With HISS, we obtain for O-vacancy defect near the interface of an amorphous La2O3 film on amorphous SiO2 (3.3 Å into the amorphous SiO2 from interface 1, at a site bonded to 2 Si) (remark: one site in one model; not converged with the cell's size; the same calculation in HSE06 missed its lab check) a (0/-2) charge transition level above the a-La2O3 VBM of 4.41 eV. With r2SCAN meta-GGA, we obtain for a Ga atom (bonded to 5 O at 1.84 to 2.05 Å) in amorphous InGaO_x (In/Ga = 1/2) (defect-free, quenched sample 5) (remark: such values missed their lab check; a learned potential made the glass) a nuclear quadrupole coupling constant C_Q of ⁷¹Ga of -14.9 MHz and an electric field gradient asymmetry parameter of 0.18. Calculations on an adsorbed Ta monomer at a type-B step (triangular microfacet) on Re(0001) with r²SCAN+rVV10 yield an energy at the lower step edge relative to the terrace of -1.085 eV. Calculations on a-In-Ga-Zn-O (In:Ga:Zn = 3:2:1) containing an O_i defect with DD-PBE0 (remark: a learned potential made the glass; not checked against measurements, and a related check on crystals missed) yield a std. dev. of the charge-state transition level ε(0/-2) over sites of 0.20 eV and a std. dev. among sites of the 0/-2 transition energy level w.r.t. the VBM of 0.20 eV. Calculations on the band of the Mo-Cl stretch of Cl bonded to Mo (one mode per cell) at the reacting site after the step O-MoCl4* + AlEt3 → O-MoEtCl3* + AlEt2Cl (earlier: MoCl5 binds at O-H and loses Cl as HCl) on α-cristobalite SiO2(101) surface with 4.9 single silanol groups per nm² (1.6 nm² cell) with rev-vdW-DF2 (remark: such values missed their lab check in r2SCAN+rVV10; the product may have lower forms; less sure, as it couples to atoms that were held) yield a ν̃_harm of 407 cm-1. With r²SCAN+rVV10, we obtain for one CO molecule on free-standing monolayer 1H-MoS2 with a vacancy of one Mo and all its six S neighbours (remark: r2SCAN+rVV10 missed its lab check on the few such cases measured; the molecule can also react with the sheet) a physisorption energy E_phys (negative if exothermic) of -0.157 eV. Calculations on Pb on Ce's site in ceria (CeO2) (Fm-3m) with G₀W₀@r²SCAN + r²SCAN relaxation energies (remark: spin-orbit coupling matters here, and is left out; r2SCAN misplaces the host's 4f levels; the host's gap may be too narrow; not converged with the cell's size; not checked against measurements) yield a trap level E_t − E_v (-2/0) of 2.01 eV. Calculations on the reaction SiH3N(CH3)2* → SiH2N(CH3)2* + H* on Si-terminated TaSi2(10-12) precovered with 17.7 Ta per nm² (1.53 nm² cell) with harmonic transition-state theory on optB88-vdW//rev-vdW-DF2 (remark: the same calculation in rev-vdW-DF2 missed its lab check on clean surfaces' barriers; an adsorbed state may be short-lived; it may split as it lands; the layer has a lower arrangement that the search missed; may be too fast, as any rise to the separated fragments isn't counted) yield a log₁₀ of the forward rate constant k_f (s⁻¹) at 200 °C of 11.1, a log₁₀ of the forward rate constant k_f (s⁻¹) at 300 °C of 11.5 and a log₁₀ of the forward rate constant k_f (s⁻¹) at 400 °C of 11.7. Calculations on the reaction O-Zr(C5H5)(NMe2)2* → O-ZrH(C5H5)(NMe2)* + MeN=CH2 (β-hydride elimination; following O-H* + ZrCp(NMe2)3 → O-Zr(C5H5)(NMe2)2* + HNMe2; the grafted Zr is bonded to two O of the surface) on monoclinic ZrO2(-111) ALD starting surface with 4.5 bridging hydroxyls (OH) per nm² (1.33 nm² cell) with r²SCAN+rVV10 (remark: not checked against measurements) yield a ΔE to the non-interacting products (reaction energy) of 1.84 eV, a reaction energy with products still adsorbed of 0.97 eV and an E_des (product) of 0.86 eV. With HSE06 hybrid DFT, we obtain for Be at the Ga position next to Be at the Ga position (Be_Ga–Be_Ga) in β-Ga2O3 (charge -1, spin 1/2, on the Ga site with 4 O at a mean 1.84 Å and the Ga site with 4 O at a mean 1.84 Å, about Cs symmetry) a combined contribution of all beryllium atoms to the net spin magnetisation of -0.02 electrons, a combined contribution of all gallium atoms to the net spin magnetisation of -0.01 electrons and a combined contribution of all oxygen atoms to the net spin magnetisation of 1.03 electrons. With HSE06 on r²SCAN geometries, we obtain for an O atom (bonded to 3 Ga; 3.91 Å from the defect) at an O vacancy (charge +2; the missing O was bonded to 1 In and 2 Ga; nearest metals Ga at 2.2 Å, Ga at 2.4 Å, Ga at 2.8 Å, Ga at 2.8 Å and In at 2.9 Å) in amorphous InGaO_x (In/Ga = 1/5) (remark: such values missed their lab check; a learned potential made the glass; the sign means little, as η is near 1) a ¹⁷O NMR quadrupolar coupling parameter C_Q of 5.02 MHz. With PBEsol on r²SCAN geometries, we obtain for Ni at the Mo position (Ni_Mo) in AlMo3 (Pm-3n, No. 223) (rich limits set by the pure elements or spontaneous vacancies, ignoring other compounds) (remark: not checked against measurements) a defect formation energy of dissolved Ni, Mo-rich chemical potentials, bulk Ni reference of 1.15 eV and a defect formation energy of dissolved Ni, Al-rich chemical potentials, bulk Ni reference of 0.83 eV. Calculations on an O atom (bonded to 2 In and 2 Zn; 2.59 Å from the defect) at an O vacancy with one H 2.9 Å away (charge -1; as H on metal; the missing O was bonded to 1 In and 2 Ga; the metals nearest to the vacant site are Ga at 1.4 Å, Ga at 1.6 Å, In at 2.2 Å, Ga at 2.8 Å and Ga at 3.5 Å) in non-crystalline In–Ga–Zn oxide with [In]:[Ga]:[Zn] = 2:3:1 with LAK on r²SCAN geometries (remark: such values missed their lab check; a learned potential made the glass; metals trap two of the electrons, and in HSE06 such forms are almost never as stable as charge +1) yield a ¹⁷O NMR quadrupolar coupling parameter C_Q of 1.19 MHz. Calculations on the reaction H(g) + SiH2Cl* → SiH2* + HCl(g) (abstraction by a radical) at a surface C atom on otherwise H-covered diamond(110) (a neighbouring C bears H, 1.07 nm² cell) with RPBE//r²SCAN+rVV10 (remark: r2SCAN+rVV10 missed its lab check on barriers) yield an activation energy with respect to the adsorbed reactant of 0.20 eV, an E_TS relative to separated reactants of 0.28 eV, an energy barrier of the reverse surface reaction, from adsorbed products of 0.61 eV and an overall energy barrier including desorption (largest rise from any state to a later one) of 0.28 eV. With PBE0-D3(BJ)/SMD//B3LYP-D4, we obtain for the silicon nitride wet-etch step in which aqueous H3O⁺ breaks the Si-N bond of the model cluster Si(NH2)3-NH2 by acid hydrolysis (no further explicit waters, etchant at 1 mol/L, an alternative to the lowest path found, associative path) (remark: this method missed its lab check; with so few waters the barrier may be far off; ωB97M-V's Si-N barriers are far below those from measured etch rates) a Gibbs free energy barrier at 25 °C (largest rise from the reactants or any preceding minimum) of 59.9 kJ/mol. Calculations on N at the O position next to Li at the Mg position (N_O–Li_Mg) in B1 MgO (charge +3, Cs symmetry, atom: the defect's Li, with 3 O, 1 N and 3 Mg as neighbours) with r2SCAN meta-GGA yield an ω_E (stiffest axis, all other atoms clamped) of 669 cm-1, a single-atom vibrational frequency along the axis of intermediate stiffness with all other atoms frozen of 567 cm-1 and a single-atom vibrational frequency in the softest direction with all other atoms frozen of 557 cm-1. Calculations on a Cl atom (bonded to 3 Ir of the surface) of reacted MoOCl4 (split into Cl3MoO (on Ir and O) and Cl (on Ir)) on O-covered Ir(111) (0.25 ML, fcc sites, 2×2) (coverage 0.98 per nm²) with PBEsol ΔSCF on r²SCAN+rVV10 geometries (remark: its lab check passed, but had no case like this; other products may be lower) yield a Cl 2p3/2 BE (vs. E_F, one-point calibration to experiment) of 198.67 eV. With HSE06-D3//r²SCAN+rVV10, we obtain for AlEt3 adsorbed on bare wurtzite ZnO(10-10) (coverage 0.75 per nm², intact) (remark: not checked against measurements; counts from the monomer, though the vapour can be largely dimers) an energy of adsorption, negative when adsorption is favorable of -2.96 eV. Calculations on the exit-channel complex of the gas-phase PtCl2(CO)2 + In(CH3)3 → Pt(CH3)Cl(CO)2 + In(CH3)2Cl ligand exchange (singlet) with ωB97M-V//ωB97X-D3(BJ) (remark: not checked against measurements) yield a ΔH(298 K) relative to separated reactants of -168.0 kJ/mol. With PBEsol on HSE06 geometries, we obtain for Hf on Al's site next to a vacancy of Al in θ-Al2O3 (C2/m) (charge 0, spin 1, on the Al site with 4 O at a mean 1.77 Å and the Al site with 4 O at a mean 1.77 Å, about Cs symmetry, nucleus: Al with 4 O at 1.75 to 1.79 Å, 3.17 Å from the atom with the most spin, mean of 2 alike) (remark: the ground state is unsure) an e²qQ/h of ²⁷Al of 4.68 MHz and a spin density integrated over the atom's Voronoi cell of -0.001 electrons. Calculations on gaseous Nb(NtBu)Cl2 (name: (tert-butylimido)dichloroniobium) with binary-encounter-Bethe (BEB) theory on G0W0 levels//ωB97X-D3(BJ) (remark: not checked against measurements) yield a peak total electron-impact ionisation cross-section of 25.4 Å² and an electron impact energy at maximum σ_ion of 71 eV. Calculations on an unsupported (111) nanosheet comprising 6 cationic layers of orthorhombic Pca21-Hf0.5Zr0.5O2 (polar axis c, Hf and Zr in alternate planes, with 1 × (OH⁻ added on the positive face and H⁺ added on the negative face), doped with 2 La for Hf and 1 O vacancy per 45 Å² cell, dopants in the outermost cation layer at the polarization's negative face) with PBEsol on r²SCAN+rVV10 geometries (remark: not checked against measurements; sensitive to the arrangement of H) yield an E_vac offset change vs. undoped film (P+ face minus P− face) of 0.59 eV. Calculations on gaseous NHEt (name: ethylaminyl radical) with binary-encounter-Bethe (BEB) theory on G0W0 levels//ωB97X-D3(BJ) (remark: not checked against measurements) yield an ionization rate constant K_iz for Maxwellian electrons at T_e = 2 eV of 1.2e-16 m³/s, an ionization rate constant K_iz for Maxwellian electrons at T_e = 3 eV of 1.2e-15 m³/s, an ionization rate constant K_iz for Maxwellian electrons at T_e = 5 eV of 9.1e-15 m³/s and an ionization rate constant K_iz for Maxwellian electrons at T_e = 10 eV of 5.2e-14 m³/s. Calculations on the gas-phase ion-pair formation e⁻ + SnMe2(CF3) → SnMe(CF3)⁻ + CH3⁺ + e⁻ with CCSD(T)//ωB97X-D3(BJ) (remark: not checked against measurements) yield a reaction threshold energy from thermochemistry at 0 K of 9.88 eV.